AMSET without the carriers' screening of phonons (r2SCAN's bands fitted to HSE06's, with spin-orbit coupling) run on MgHgTe2 in R3m finished: n-type carrier mobility at 600 K computed with AMSET = 254 cm2/V·s, AMSET power factor at 600 K and optimal electron doping = 3.5 μW/(cm K²), S (AMSET, ne = 10¹⁹ cm⁻³, T = 600 K) = -110 μV K⁻¹, zT_max (n-type, 600 K, assumed κ_lat) = 0.18, AMSET-calculated n-type mobility at 600 K along the axis with the second-highest mobility = 302 cm2/V·s, intrinsic electron–polar-phonon scattering rate at 600 K = 70.5 per ps
r²SCAN run on Hg4In3 in P-1 finished: calculated bandgap energy = 0.00 eV
r2SCAN+rVV10 run on MgCdSe2 in Pmn21 finished: net magnetization = 0.00 μB/atom
HSE06 run on InAsSe in Pbam finished: calculated bandgap energy = 1.24 eV
r²SCAN run on SrRh12B6 in R-3m finished: cell volume per atom = 12.7 Å³ per atom
r²SCAN run on Ga3AlN4 in Pm finished: cell volume per atom = 11.2 Å³ per atom
r²SCAN run on Y2W2O9(110) slab in P21/c finished: ionization potential = 8.11 eV
r²SCAN run on Ti3Ru in Immm finished: bulk modulus = 156 GPa
r2SCAN, with independent particles run on NaDyPb6 in P4/mmm finished: k (film, λ = 365 nm) = 3.09, optical constant n of the film at a wavelength of 365 nm = 1.18
r2SCAN, harmonic run on Fe3GaGe2 in P6/mmm finished: minimum optical phonon frequency at q = 0 (r2SCAN, imaginary given as negative) = 115 1/cm, highest optical phonon frequency at the Gamma point calculated with r2SCAN without LO/TO splitting = 315 1/cm, ω_min at cell-doubling q-points (r2SCAN, negative if imaginary) = 88 1/cm, phonon ω_min (r2SCAN, negative if imaginary, else 0) = 0 1/cm, highest r2SCAN phonon frequency = 319 1/cm, mean phonon wavenumber at the r²SCAN level = 201 1/cm
r²SCAN run on GaP (gallium phosphide) finished: ρ = 4.12 g/cc, decomposition energy ΔEd (compound minus competing phases) = -455 meV atom⁻¹, cohesive energy Ec = 3.64 eV atom⁻¹; vs experimental value: density 4.13 g/cm³ (theoretical density), cohesive energy 3.56 eV per atom (bulk 3D crystal)
the Boltzmann equation for a metal (on r2SCAN's electron-phonon coupling, with PBEsol's spin-orbit correction) run on HfNi2ZnAl4 in I4/mmm finished: r2SCAN electron mean free path at 300 K, including any spin-orbit correction = 10.0 nm, electron-phonon resistivity ρe-ph at T = 300 K = 14.50 μΩ cm, 300 K resistivity of 8-nm-wide square nanowires from r2SCAN, corrected for spin-orbit interaction where applicable = 22.5 μΩ cm, Drude relaxation time at 300 K (r2SCAN, with any spin-orbit correction) = 16.3 fs, ratio of worst-direction to best-direction resistivity in r2SCAN, after any SOC correction = 1.77, phonon-limited resistivity at 300 K along the most conductive direction (r2SCAN, with any spin-orbit correction) = 12.41 μΩ cm
r²SCAN run on Er4GeTe3(010) slab in Cmmm finished: surface formation energy = 0.58 J/m²
r²SCAN run on ScP3O9 (scandium metaphosphate) in Cc finished: G = 42 GPa, elastic modulus (E) = 97 GPa
HSE06+D3 run on Ag2HgGeTe2S2 in C2 finished: calculated bandgap energy = 0.93 eV
r²SCAN run on ScTl in P4/mmm finished: rms electron velocity at the Fermi level = 5.48 10⁵ m/s, unscreened plasma frequency along a = 4.75 eV, unscreened plasma frequency along b = 4.75 eV, intraband plasma frequency for c-axis polarisation = 3.90 eV
HSE06 with spin-orbit coupling where it matters, averaged at 300 K, over all directions run on ZnAlSbTe in R3m finished: average effective mass of holes with the HSE06 hybrid functional = 0.38 m₀
r²SCAN run on Hf3Zr5N8 in P-3m1 finished: αV/3 at 300 K (r2SCAN, full QHA) = 6.2 10⁻⁶/K, fraction of the positive contribution to thermal expansion canceled by modes with negative Grüneisen parameters at 300 K (r2SCAN) = 0.00 %, r2SCAN thermal pressure coefficient between 300 and 1000 K = 5.47 MPa/K
r2SCAN, Reuss's bound at 300 K run on RuIr2 in Immm finished: r2SCAN-calculated K_Reuss at 300 K = 353.6 GPa
HSE06 run on Pb3Bi2Po2S4 in R-3m finished: calculated min. direct gap = 0.66 eV
r2SCAN, for the best-conducting or the mean polarisation run on Mg2Pd3In3 in P63/mcm finished: energy of the first plasmon for the polarisation of highest conductivity or averaged over polarisations = 11.91 eV
HSE06 run on BeGeAs2 in I-42d finished: Nv*K* (electrons, HSE06) = 1.8, HSE06 electron effective mass along the lightest direction = 0.31 m₀, HSE06 electron effective mass along the heaviest direction = 0.59 m₀, smallest HSE06 direct gap between the first and second conduction bands near the band edge = 0.00 eV, assured HSE06 conduction-band complexity factor = 1.8, assured HSE06 electron DOS effective mass = 0.55 m₀
HSE06 run on Sc2UO6 in P42/mnm finished: calculated bandgap energy = 3.76 eV
r²SCAN run on Nb (niobium), (310) face finished: E_vac − EF = 3.69 eV; vs experimental value: work function 4.18 eV (single crystal, (310) face, thermionic emission)